Simulation summary

YPd₄Cu in I4/mmm; r2SCAN meta-GGA; formation energy: -0.6 eV per atom